First-principles data

formula	symmetry	system	theory	remark	energy of formation [eV/atom]
rhombohedral Zr3Ta3Ir2	R32, #155	-	r2SCAN	-	-0.46
orthorhombic Ta2NbMoTe8	Imm2, #44	-	rVV10	-	-0.25
cubic ZrPtZnIn	F-43m, #216	-	HSE06	doubtful: it includes the strain energy of another functional's geometry	-0.67
orthorhombic KLi2Sb	Pmmn, #59	-	WC	doubtful: it includes the strain energy of another functional's geometry	-0.58
rhombohedral Y5Sc3As2P6	R-3m, #166	-	LDA	doubtful: it includes the strain energy of another functional's geometry	-1.62
monoclinic Mg3SnSTeSe2	Cm, #8	-	WC	-	-1.02
orthorhombic ordered In0.6Ga0.4P	Imm2, #44	-	WC	doubtful: it includes the strain energy of another functional's geometry	-0.27
rhombohedral Mg5Y	R32, #155	-	PET-MAD-S 1.6 (machine-learned potential)	-	0.03
orthorhombic NaTl3Br4	Cmmm, #65	-	WC	-	-1.05
tetragonal CuSn4	P4/nbm, #125	-	N12	doubtful: it includes the strain energy of another functional's geometry	-0.09
Pt2Cu	R-3m	-	BEEF-vdW	doubtful: it includes the strain energy of another functional's geometry	-0.07
MgZrAg	P4/nmm	-	r2SCAN	-	-0.14
triclinic ordered Si0.625Ge0.375O2	P1, #1	-	r2SCAN	-	-2.55
monoclinic Rb2TaF2Br4	C2/m, #12	-	vdW-DF2	doubtful: it includes the strain energy of another functional's geometry	-2.27
orthorhombic CoNiAs	Pnma, #62	-	PBEsol	-	-0.27
rhombohedral ordered NiTe0.5Se1.5	R-3m, #166	2D sheet, 1 layer	SevenNet-l3i5 (machine-learned potential)	doubtful: it includes the strain energy of another functional's geometry	-0.23
Hf5MoRu4	P4/mmm	-	vdW-DF-C09	doubtful: it includes the strain energy of another functional's geometry	-0.63
NiCuZnAl	F-43m	-	PET-OMat-S (machine-learned potential)	-	-0.31
orthorhombic Ti2CoIrGe2	Pmc21, #26	-	HSE06	-	-0.65
tetragonal K2HgSnSe4	I-42m, #121	-	LAK	doubtful: it includes the strain energy of another functional's geometry	-0.80
orthorhombic HfPdGa2	Pnma, #62	-	r2SCAN	-	-0.65
rhombohedral RuNi2Cu	R3m, #160	-	HSE06	doubtful: it includes the strain energy of another functional's geometry	0.14
trigonal TeP2O6F2	P-3, #147	-	r2SCAN+D3(BJ)	-	-2.12
orthorhombic Y3Pd	Pnma, #62	-	LDA	doubtful: it includes the strain energy of another functional's geometry	-0.47
cubic Pd2AgSn	Fm-3m, #225	-	PET-MAD-S 1.6 (machine-learned potential)	-	-0.38
Ru3PtNi2	Pmma	-	HSE06	doubtful: it includes the strain energy of another functional's geometry	0.26
orthorhombic TaW3	Immm, #71	-	LDA	doubtful: it includes the strain energy of another functional's geometry	-0.09
rhombohedral TaV3Te8	R-3m, #166	2D sheet, 1 layer	MACE-MPA-0 (machine-learned potential)	doubtful: it includes the strain energy of another functional's geometry	-0.34
monoclinic Co3Ag2Al	C2/m, #12	-	SOGGA	doubtful: it includes the strain energy of another functional's geometry	0.15
monoclinic Ba3Au4In2	C2/m, #12	-	PBEsol	-	-0.63
tetragonal Rh5Pd	P4/mmm, #123	-	MACE-MPA-0 (machine-learned potential)	-	0.03
hexagonal Ca2Ag	P-62m, #189	-	WC	doubtful: it includes the strain energy of another functional's geometry	-0.23